{"compound": "Mg4La6BC", "space_group": "C2/m", "method": "r2SCAN", "energy relative to the composition-weighted average of Mg2La3C and Mg2La3B in their Cmmm forms [meV/atom]": 1.224}